formula; space group; functional; remark; transition-state (TS) energy for N2 splitting at the r2SCAN level [eV]
MoTaB2 (210); P21/m, No. 11; r2SCAN; on (210), next to Ta, at a higher saddle than the lowest, with the bond at 1.24 Å; 0.43